Calculated properties

| Compound | Space group | System | Functional | Remark | Result |
|---|---|---|---|---|---|
| AgCuGa2Te2Se2 | C2 | at 300 K | r2SCAN+rVV10 | - | upper cut-off frequency enclosing 50% of the integrated spectral thermal conductivity κ(ω) 26 1/cm; upper cut-off frequency enclosing 90% of the integrated spectral thermal conductivity κ(ω) 79 1/cm |
| trigonal YbI₂ | P3̄m1, No. 164 | holes | HSE06 + SOC | The holes are so heavy that they may hop rather than move in bands, which the calculation assumes | Seebeck coefficient at 600 K and a carrier concentration of 1e+18 cm⁻³ 919 uV/K; Seebeck coefficient at 600 K and a carrier concentration of 1e+19 cm⁻³ 721 uV/K; Seebeck coefficient at 600 K and a carrier concentration of 1e+20 cm⁻³ 522 uV/K; Seebeck coefficient at 600 K and a carrier concentration of 1e+21 cm⁻³ 323 uV/K |
| rhombohedral Ba₃MgPtO₆ | R3̄c, No. 167 | - | r²SCAN | - | average on-site harmonic force constant for barium 115 N/m; average on-site harmonic force constant for magnesium 125 N/m; average on-site harmonic force constant for platinum 641 N/m; average on-site harmonic force constant for oxygen 156 N/m |
| monoclinic Ca₂RhHfO₆ | P2₁/c, No. 14 | - | r²SCAN | - | r.m.s. amplitude of vibration of hafnium parallel to the a axis at 298 K 0.058 Å; b-axis RMS displacement of Hf at 298 K 0.055 Å; root mean square atomic displacement (Hf, ∥ c, 298 K) 0.057 Å; r.m.s. amplitude of vibration of oxygen parallel to the a axis at 298 K 0.079 Å; b-axis RMS displacement of O at 298 K 0.079 Å; root mean square atomic displacement (O, ∥ c, 298 K) 0.080 Å |
| trigonal Ca₃Cu₂Zn₂As₄ | P3̄m1, No. 164 | - | r²SCAN | without LO-TO splitting | highest phonon wavenumber at q = 0 (without LO–TO splitting) 247 1/cm |
| monoclinic NiAu₂InO₆ | C2/c, No. 15 | - | r2SCAN+U and HSE06 | - | clamped-ion dielectric permittivity ε(∞) 6.74; vibrational part of the static dielectric constant 4.72; optical index n 2.60; birefringence 0.647; optical reflectivity at photon energies below E_g 0.197; α_el 18.6 Å³ per formula unit |
| monoclinic BaMn₂O₄ | P2₁/m, No. 11 | temperature: 300 K | r2SCAN+U | - | κ_L ∥ a (within one 100 nm grain) 9.2 W m⁻¹ K⁻¹; b-axis κ_ph within one 100 nm crystallite 3.0 W m⁻¹ K⁻¹; c-axis lattice thermal conductivity of a single 100 nm grain 2.3 W m⁻¹ K⁻¹ |
| monoclinic MnH₂P₂O₇ | C2/c, No. 15 | temperature: 300 K | r2SCAN+U | - | phonon frequency below which 50% of the heat is carried for a grain size of 100 nm 69 1/cm; phonon frequency below which 90% of the heat is carried for a grain size of 100 nm 201 1/cm |